{"compound": "purple plague (AuAl2)", "space_group": "Fm-3m", "method": "PBEsol", "density of states within about 0.4 eV of the Fermi energy [states/eV per atom]": 0.296}
{"compound": "Ir2InGa", "space_group": "P4/mmm", "method": "MACE-MPA-0 (machine-learned potential)", "polycrystalline shear modulus in the Voigt-Reuss-Hill approximation [GPa]": 65.48, "Young's modulus (Voigt–Reuss–Hill average) [GPa]": 177.8, "C11 [GPa]": 338.2, "C12 [GPa]": 118.8, "C13 [GPa]": 177.8, "C33 [GPa]": 255.8}
{"compound": "SrCu2In5", "space_group": "C2/m", "system": "(001) surface, 12.1 Å film", "method": "BEEF-vdW", "calculated E_gap [eV]": 0.0}
{"compound": "TiC2O6", "space_group": "P21/c", "system": "Zr_Ti, 1 in every 4 substituted", "method": "GW (G₀W₀@r²SCAN)", "calculated largest gap near EF [eV]": 4.244, "calculated ε(lowest unoccupied) − ε(highest occupied) [eV]": 4.244}
{"compound": "(010) Y2CrMnO6 surface", "space_group": "P21/c", "system": "5.6 Å slab", "method": "HSEsol", "remark": "not the ground state", "calculated E_gap [eV]": 2.7}
{"compound": "(100) YCoSn surface", "space_group": "Pnma", "system": "3.6 Å slab", "method": "HSE06", "calculated E_gap [eV]": 0.4}
{"compound": "TaNbPt4Al10", "space_group": "Cmmm", "method": "r2SCAN", "calculated E_gap [eV]": 0.0}
{"compound": "Fe2CoNi", "space_group": "Cm", "system": "V_Ni^0, cell size N_atoms = 36", "method": "r²SCAN+rVV10", "remark": "doubtful: the cells may differ in a second way, such as a distortion that only some of them made, so their differences needn't come from the stated change", "density of states within about 0.4 eV of the Fermi energy [states/eV per atom]": 0.781, "spin polarisation of the electronic states near the Fermi level [%]": -63.68, "total magnetic moment per cell [μ_B]": 72.82}
{"compound": "NbAu2", "space_group": "I4/mmm", "system": "Hf_Nb, 1 in every 9 substituted", "method": "vdW-DF2", "density of states within about 0.4 eV of the Fermi energy [states/eV per atom]": 0.675}
{"compound": "NbSnS2Se2", "space_group": "P-3m1", "system": "neutral S interstitial, 24-atom cell", "method": "HSE06+D3(BJ)", "density of states within about 0.4 eV of the Fermi energy [states/eV per atom]": 0.159}
{"compound": "CuSn2", "space_group": "Fm-3m", "method": "PET-OMat-S (machine-learned potential)", "V/N [Å³ per atom]": 23}
{"compound": "Pt4B", "space_group": "R-3m", "method": "r2SCAN", "density of states within about 0.2 eV of the Fermi energy [states/eV per atom]": 0.598}
{"compound": "Sc3GaO", "space_group": "P63/mmc", "system": "Sn_Ga, 1 in every 6 substituted", "method": "HISS", "density of states within about 0.4 eV of the Fermi energy [states/eV per atom]": 0.613}
{"compound": "KNa4I5", "space_group": "Immm", "system": "Ca substituting for K, 1 in 5", "method": "PBEsol", "remark": "doubtful", "substitution energy [eV]": 1.2}
{"compound": "Al5P3As2", "space_group": "C2", "system": "(100) surface, 4.4 Å film", "method": "HSE06", "remark": "doubtful: it includes the strain energy of another functional's geometry", "surface energy [J/m^2]": 1.3}
{"compound": "Cd3Zn2S5", "space_group": "C2", "system": "(100) surface, 4.5 Å film", "method": "HISS", "calculated E_gap [eV]": 3.5}